Calculated properties

anatase TiO<sub>2</sub> co-doped with 1 Zn and 2 Ta on Ti sites per 16 formula units, lowest-energy configuration found, relaxed to zero stress, space group P-4m2 by DD-PBE0 on r²SCAN+rVV10 geometries (remark: not checked against measurements) → calculated E<sub>gap</sub> 3.6 eV